Computed values

Within PET-OMat-S (machine-learned potential), intermetallic TaTi2Ru in P4/mmm, #123 is found to have a ΔHf of -0.35 eV per atom.